Simulation summary

| Formula | Case | Functional | Remark | Result |
|---|---|---|---|---|
| one H atom on free-standing monolayer h-BN with a four-atom hole (one B and its three neighbours) | - | RPBE-D3(0) on r2SCAN+rVV10 geometries | r2SCAN+rVV10 missed the one such barrier measured; bonds of the sheet break open; only between two bound sites, not for getting free; leaving the opening costs more; partly strain, at r2SCAN+rVV10's lattice constant | permeation barrier across the sheet relative to the landing site 0.23 eV |
| zinc-blende gallium arsenide | nearest-neighbor S_{As}–Ga_{As} pair, charge +1, spin 1, about Cs symmetry, nucleus: Ga with 3 As at 2.44 to 2.47 Å and 1 Ga at 2.52 Å, 2.52 Å from the atom with the most spin | PBEsol on HSE06 geometries | the ground state is unsure; the isotropic part lacks core polarization | ⁶⁹Ga isotropic hyperfine coupling 108 MHz; anisotropic part (A∥ − a_iso)/2 of the ⁶⁹Ga hyperfine interaction 18.0 MHz |
| amorphous Ga-Zn-O with Ga:Zn = 5:1 | O atom (bonded to 2 Ga and 1 Zn; 4.00 Å from the defect) at interstitial H (charge -1; as H on metal; nearest metals Ga at 1.7 Å, Ga at 1.9 Å, Ga at 2.7 Å, Ga at 3.3 Å and Ga at 3.4 Å) | r2SCAN meta-GGA | such values missed their lab check; a learned potential made the glass; usually not the lowest form at this charge | ¹⁷O quadrupole coupling constant (C_Q) 6.14 MHz; asymmetry parameter η of the electric field gradient tensor 0.34 |
| Ti substituting for Al at the coincidence interface of NiAl(110) with Si-terminated 3C-SiC(111) | one solute atom per 1.16 nm², matched at 10:14 surface cells, rotated by 10.9°, SiC strained by 1.4% and -0.6% | r2SCAN meta-GGA | this method missed its lab check; an idealized interface, with no sites tried inside the SiC; includes a transfer of charge that parted faces wouldn't have | solute-induced change in the work of separation per solute atom in the Rice-Wang model, solute on the SiC side after fracture (negative = embrittling) 2.37 eV; ΔW_sep (solute on the SiC fracture surface) 0.33 J m⁻² |